Computed values

## TiTaSiGe in Pmmm, biaxial ε∥ = +1%, (001) plane
r2SCAN results
lattice constant a: 3.635 Å
lattice constant b: 4.694 Å
lattice constant c: 7.449 Å
density: 8.610 g/cm³
mean distance to the nearest neighbour: 2.588 Å
shortest distance from Ta to its first shell of neighbours: 2.629 Å

## ZnSiO₃ in Cm
PBEsol results
lattice constant a: 11.94 Å
lattice constant b: 2.812 Å
lattice constant c: 6.217 Å
density: 4.723 g/cm³
mean distance to the nearest neighbour: 1.742 Å
β of the conventional cell: 107.5 °
experiment: ZnSiO3 (amorphous): density = 3.86 g/cm³ (glass)

## LaZn3B in Pm-3m, at 4 GPa
PBE results
lattice constant a: 4.384 Å
density: 6.817 g/cm³
mean distance to the nearest neighbour: 2.373 Å
mean distance from the Zn site to its 2 nearest neighbours: 2.192 Å

## BaSc2ZrS4 in C2/m
PBE results
lattice constant a: 12.09 Å
lattice constant b: 3.726 Å
lattice constant c: 8.083 Å
density: 4.131 g/cm³
mean distance to the nearest neighbour: 2.611 Å
β of the conventional cell: 99.51 °

## Se5Te in C2
PBE+D3(BJ) results
lattice constant a: 12.68 Å
lattice constant b: 4.085 Å
lattice constant c: 7.144 Å
density: 5.641 g/cm³
mean distance to the nearest neighbour: 2.491 Å
β of the conventional cell: 123.7 °

## Y₃Ni₄Ge₆ (yttrium nickel germanide) in P2₁/m
PBE results
lattice constant a: 8.498 Å
lattice constant b: 4.201 Å
lattice constant c: 12.62 Å
β of the conventional cell: 99.70 °

## Sb₂FeGaO₆ in R3, biaxial ε∥ = -1%, (0001) plane
PBEsol results
lattice constant a: 5.499 Å
lattice constant c: 14.02 Å
density: 6.310 g/cm³
mean distance to the nearest neighbour: 1.946 Å
shortest distance from O to its first shell of neighbours: 1.909 Å
longest distance from O to its first shell of neighbours: 2.179 Å

## Cs2TiCl6 in Fm-3m
PBEsol results
lattice constant a: 10.18 Å
density: 3.317 g/cm³
mean distance to the nearest neighbour: 2.621 Å
shortest distance from Cl to its first shell of neighbours: 2.340 Å
longest distance from Cl to its first shell of neighbours: 2.340 Å
experiment: a = 10.24 Å (K2PtCl6 type (J1_1)), density = 3.28 g/cm³ (298 K)